Simulation summary

r2SCAN meta-GGA predicts that an O atom (bonded to 1 In and 2 Ga at 1.82 to 2.29 Å) in a-InGaZnO₄ (cooling rate 3 K/ps) (quenched sample no. 8, free of defects) (remark: such values missed their lab check; a learned potential made the glass) has a NQCC C_Q for ¹⁷O of 4.45 MHz and an EFG tensor asymmetry of 0.38.